DFT results

## oxygen vacancy (V_O) in a-Ga2O3, Δμ = 0 relative to ½O2, E_F = CBM, sample 6 with 180 atoms
HISS results
remark: a learned potential made the glass; not checked against measurements; corrected for the glass's own relaxation
ΔE_f(min) + ΔE_m(long-range) for charge state +2: 6.14 eV